DFT results

I2Br (space group P1) by r²SCAN+D3(BJ) -> a 4.559 Å, b lattice parameter 5.843 Å, cell length c 9.670 Å, density 4.409 g/cm3, mean nearest-neighbor separation 2.718 Å, mean nearest-neighbour (NN) separation for bromine 2.649 Å
LiNi2As2 (space group Fmmm) by PBEsol -> a 5.511 Å, b lattice parameter 5.500 Å, cell length c 9.871 Å, density 6.087 g/cm3, mean nearest-neighbor separation 2.447 Å, mean separation ⟨d⟩ between arsenic and its 5 closest neighbors 2.337 Å